Computed values

Within DFT (LDA), vacancy-compensated Ni-doped Pca2₁ ZrO₂, Ni on 3.12% of cation sites and vacancies on 1.56% of O sites (stress-free, one Zr₃₁NiO₆₃ SQS, monodomain, 1 = long axis, 3 = polarization direction with fluorite as the nonpolar reference) (remark: not checked against measurements) is found to have a second-order elastic constant C11 of 378 GPa, a second-order elastic constant C22 of 378 GPa, a second-order elastic constant C33 of 368 GPa, a second-order elastic constant C23 of 132 GPa, a second-order elastic constant C13 of 127 GPa and a second-order elastic constant C12 of 158 GPa.

Within DFT-PBEsol, vacancy-compensated Mg-doped Pca2₁ Hf₀.₅Zr₀.₅O₂, Mg on 3.12% of cation sites and vacancies on 1.56% of O sites ((111)-oriented film, ε = 0% (biaxial), one Zr₁₆Hf₁₅MgO₆₃ special quasirandom structure, monodomain, x1 along the long cell axis, x3 along P referenced to fluorite) (remark: not checked against measurements) is found to have a second-order elastic constant C11 of 357 GPa, a second-order elastic constant C22 of 375 GPa, a second-order elastic constant C33 of 373 GPa, a second-order elastic constant C23 of 126 GPa, a second-order elastic constant C13 of 112 GPa and a second-order elastic constant C12 of 140 GPa.

Within DFT (r2SCAN), wurtzite GaN with Ca on 16.7% of the cation sites and Si on 16.7% of the cation sites ((0001) film at -2% biaxial strain, one quasi-random Ga32Ca8Si8N48 cell, single domain) (remark: not checked against measurements) is found to have a second-order elastic constant C11 of 305 GPa, a second-order elastic constant C12 of 141 GPa, a second-order elastic constant C13 of 101 GPa, a second-order elastic constant C33 of 308 GPa and a second-order elastic constant C44 of 70 GPa.

Within DFT (LDA), wurtzite AlN with Zr on 6.25% of the cation sites and compensating vacancies on 2.08% of the cation sites ((0001) film at -3% biaxial strain, one quasi-random Al44Zr3N48 cell, single domain) (remark: not checked against measurements) is found to have a second-order elastic constant C11 of 399 GPa, a second-order elastic constant C12 of 183 GPa, a second-order elastic constant C13 of 129 GPa, a second-order elastic constant C33 of 343 GPa and a second-order elastic constant C44 of 90 GPa.

Within DFT-PBEsol, Y-substituted wurtzite GaN (33.3% cation-site substitution) (single-domain (0001) epitaxial film, +2% biaxial strain, alloy modeled by one Ga₃₂Y₁₆N₄₈ SQS) (remark: not checked against measurements) is found to have a second-order elastic constant C11 of 214 GPa, a second-order elastic constant C12 of 111 GPa, a second-order elastic constant C13 of 104 GPa, a second-order elastic constant C33 of 188 GPa and a second-order elastic constant C44 of 69 GPa.

Within DFT (LDA), Ga-substituted wurtzite Al₀.₆₇Sc₀.₃₃N (16.7% cation-site substitution) (single-domain (0001) epitaxial film, 0% biaxial strain, alloy modeled by one Al₂₄Sc₁₆Ga₈N₄₈ SQS) (remark: not checked against measurements) is found to have a second-order elastic constant C11 of 305 GPa, a second-order elastic constant C12 of 157 GPa, a second-order elastic constant C13 of 138 GPa, a second-order elastic constant C33 of 200 GPa and a second-order elastic constant C44 of 94 GPa.

HfO₂ in the polar orthorhombic Pca2_1 phase ((001) film, equibiaxial strain +2%, single domain, long axis labelled 1, polarization axis labelled 3 with its sense taken from the fluorite parent) was studied in r2SCAN+rVV10 (remark: not checked against measurements), where its second-order elastic constant C11 equals 285 GPa, its second-order elastic constant C22 equals 392 GPa, its second-order elastic constant C33 equals 372 GPa, its second-order elastic constant C23 equals 113 GPa, its second-order elastic constant C13 equals 76 GPa and its second-order elastic constant C12 equals 88 GPa.

wurtzite GaN with Li on 12.5% of the cation sites and Hf on 25% of the cation sites (stress-free, one quasi-random Ga30Hf12Li6N48 cell, single domain) was studied in DFT-PBEsol (remark: not checked against measurements), where its second-order elastic constant C11 equals 244 GPa, its second-order elastic constant C12 equals 116 GPa, its second-order elastic constant C13 equals 103 GPa, its second-order elastic constant C33 equals 150 GPa and its second-order elastic constant C44 equals 72 GPa.

Sc-substituted wurtzite AlN (16.7% cation-site substitution) (single-domain (0001) epitaxial film, -3% biaxial strain, alloy modeled by one Al₄₀Sc₈N₄₈ SQS) was studied in r2SCAN+rVV10 (remark: not checked against measurements), where its second-order elastic constant C11 equals 394 GPa, its second-order elastic constant C12 equals 180 GPa, its second-order elastic constant C13 equals 132 GPa, its second-order elastic constant C33 equals 372 GPa and its second-order elastic constant C44 equals 91 GPa.

vacancy-compensated Mg-doped Pca2₁ Hf₀.₅Zr₀.₅O₂, Mg on 6.25% of cation sites and vacancies on 3.12% of O sites ((111)-oriented film, ε = 0% (biaxial), one Hf₁₅Zr₁₅Mg₂O₆₂ special quasirandom structure, monodomain, x1 along the long cell axis, x3 along P referenced to fluorite) was studied in r2SCAN+rVV10 (remark: not checked against measurements), where its second-order elastic constant C11 equals 352 GPa, its second-order elastic constant C22 equals 385 GPa, its second-order elastic constant C33 equals 392 GPa, its second-order elastic constant C23 equals 131 GPa, its second-order elastic constant C13 equals 110 GPa and its second-order elastic constant C12 equals 140 GPa.

vacancy-compensated Ca-doped Pca2₁ ZrO₂, Ca on 3.12% of cation sites and vacancies on 1.56% of O sites ((001)-oriented film, ε = +3% (biaxial), one Zr₃₁CaO₆₃ special quasirandom structure, monodomain, x1 along the long cell axis, x3 along P referenced to fluorite) was studied in r2SCAN+rVV10 (remark: not checked against measurements), where its second-order elastic constant C11 equals 161 GPa, its second-order elastic constant C22 equals 324 GPa, its second-order elastic constant C33 equals 320 GPa, its second-order elastic constant C23 equals 96 GPa, its second-order elastic constant C13 equals 48 GPa and its second-order elastic constant C12 equals 27 GPa.

Within DFT (r2SCAN), Mg-substituted wurtzite ZnO (33.3% cation-site substitution) (σ = 0, monodomain, single SQS configuration, Zn₃₂Mg₁₆O₄₈) (remark: not checked against measurements) is found to have a second-order elastic constant C11 of 207 GPa, a second-order elastic constant C12 of 119 GPa, a second-order elastic constant C13 of 105 GPa, a second-order elastic constant C33 of 197 GPa and a second-order elastic constant C44 of 44 GPa.

Within r2SCAN+rVV10, wurtzite AlN with 16.7% Zn and 16.7% Ti on the cation sublattice (single-domain (0001) epitaxial film, 0% biaxial strain, alloy modeled by one Al₃₂Zn₈Ti₈N₄₈ SQS) (remark: not checked against measurements) is found to have a second-order elastic constant C11 of 341 GPa, a second-order elastic constant C12 of 144 GPa, a second-order elastic constant C13 of 122 GPa, a second-order elastic constant C33 of 297 GPa and a second-order elastic constant C44 of 97 GPa.

Within DFT (LDA), vacancy-compensated Ba-doped Pca2₁ Hf₀.₅Zr₀.₅O₂, Ba on 6.25% of cation sites and vacancies on 3.12% of O sites (stress-free, one Hf₁₅Zr₁₅Ba₂O₆₂ SQS, monodomain, 1 = long axis, 3 = polarization direction with fluorite as the nonpolar reference) (remark: not checked against measurements) is found to have a second-order elastic constant C11 of 370 GPa, a second-order elastic constant C22 of 328 GPa, a second-order elastic constant C33 of 333 GPa, a second-order elastic constant C23 of 109 GPa, a second-order elastic constant C13 of 118 GPa and a second-order elastic constant C12 of 143 GPa.

Ca-substituted wurtzite ZnO (16.7% cation-site substitution) (σ = 0, monodomain, single SQS configuration, Zn₄₀Ca₈O₄₈) was studied in DFT-PBEsol (remark: not checked against measurements), where its second-order elastic constant C11 equals 180 GPa, its second-order elastic constant C12 equals 114 GPa, its second-order elastic constant C13 equals 103 GPa, its second-order elastic constant C33 equals 158 GPa and its second-order elastic constant C44 equals 34 GPa.

Ga,Ta-codoped polar orthorhombic Hf₀.₅Zr₀.₅O₂ (Pca2₁) with 12.5% Ga and 12.5% Ta on the cation sites (stress-free, one Hf₁₂Zr₁₂Ga₄Ta₄O₆₄ SQS, monodomain, 1 = long axis, 3 = polarization direction with fluorite as the nonpolar reference) was studied in DFT (r2SCAN) (remark: not checked against measurements; the polar phase is strongly distorted), where its second-order elastic constant C11 equals 181 GPa, its second-order elastic constant C22 equals 348 GPa, its second-order elastic constant C33 equals 354 GPa, its second-order elastic constant C23 equals 119 GPa, its second-order elastic constant C13 equals 40 GPa and its second-order elastic constant C12 equals 83 GPa.